tetragonal Au$_{5}$Co (P4/mmm, No. 123), (101)-oriented surface, slab thickness = 11.1 Å
functional: HSE12s
remark: doubtful: the cells may be in different spin or electronic states, so their differences needn't come from the stated change
net magnetization: 0.39 μ_B/atom

monoclinic GaInPAs (P2, No. 3), Cd$_\text{In}$ defect (site 1 of 2), 1 out of 6
functional: PET-OMat-S+D3(BJ) (machine-learned potential)
ΔE$_{sub}$: 0.67 eV